Simulation summary

HSE12s predicts that a (001)-oriented surface of KNO₂ (P2₁/c) (10.1 Å film) has a conduction band minimum below the vacuum level of 1.62 eV. PET-OMat-S (machine-learned potential) gives W_{Ti} (site 3 of 3) in Ti₅CrN₆ (C2/m) (1 in 15) (remark: not the ground state) a substitutional energy of 3.56 eV. r²SCAN gives Ge substituting for Au in NbAu2 (P6/mmm) (1 in 18) a substitutional energy of 0.95 eV. GGA-PBEsol gives the (010) surface of Hf3Rh2CuGaAl2 (Amm2) (6.2 Å film) an electron work function of 4.26 eV.